First-principles data

1. isolated Rh adatom at the A step of stepped Pt(111) (square microfacet): GGA-PBEsol (remark: the same calculation in r2SCAN+rVV10 missed its lab check on barriers; functionals disagree on its spin) activation energy for adatom hopping on the upper terrace 0.206 eV, diffusion barrier for hopping along the lower step edge 0.937 eV, descent saddle-point energy for the hop mechanism, relative to the upper-edge adsorption site 0.603 eV, Schwoebel barrier for hopping over the step edge (descent saddle less terrace saddle) 0.166 eV, push-out barrier for step descent, from the upper edge 0.213 eV, additional step-edge barrier for exchange descent, taken as descent saddle energy minus terrace saddle energy -0.224 eV
2. single Au adatom at a densely packed step edge of Ni(100): RPBE (remark: the same calculation in r2SCAN+rVV10 missed its lab check on barriers) activation energy for adatom hopping on the upper terrace 0.452 eV, diffusion barrier for hopping along the lower step edge 0.208 eV, descent saddle-point energy for the hop mechanism, relative to the upper-edge adsorption site 0.533 eV, Schwoebel barrier for hopping over the step edge (descent saddle less terrace saddle) 0.052 eV, push-out barrier for step descent, from the upper edge 0.984 eV, additional step-edge barrier for exchange descent, taken as descent saddle energy minus terrace saddle energy 0.502 eV
3. isolated Ta adatom at the A step of stepped Pd(111) (square microfacet): GGA-PBEsol (remark: the same calculation in r2SCAN+rVV10 missed its lab check on barriers; the adatom is metastable, as it's lower once it enters or rearranges the surface) activation energy for adatom hopping on the upper terrace 0.121 eV, diffusion barrier for hopping along the lower step edge 0.870 eV, descent saddle-point energy for the hop mechanism, relative to the upper-edge adsorption site 1.747 eV, Schwoebel barrier for hopping over the step edge (descent saddle less terrace saddle) 1.626 eV, push-out barrier for step descent, from the upper edge 0.290 eV, additional step-edge barrier for exchange descent, taken as descent saddle energy minus terrace saddle energy 0.169 eV
4. single In adatom at a densely packed step edge of Ta(110): RPBE (remark: the same calculation in r2SCAN+rVV10 missed its lab check on barriers) activation energy for adatom hopping on the upper terrace 0.056 eV, diffusion barrier for hopping along the lower step edge 0.180 eV, descent saddle-point energy for the hop mechanism, relative to the upper-edge adsorption site 0.457 eV, Schwoebel barrier for hopping over the step edge (descent saddle less terrace saddle) 0.341 eV, push-out barrier for step descent, from the upper edge 0.795 eV, additional step-edge barrier for exchange descent, taken as descent saddle energy minus terrace saddle energy 0.679 eV